Compound & Symmetry & Theory & Result \\
\hline
ScYCa$_{4}$N$_{4}$ & R3m & r²SCAN & heat of formation -1.22 eV atom⁻¹ \\
InZn$_{3}$Ag$_{3}$ & I4mm & r²SCAN & ρ$_{calc}$ 8.98 g cm⁻³; signed distance to the hull of all other phases (positive above) 63 meV/atom; total density of states (TDOS) at E$_{F}$ 0.25 per eV per atom \\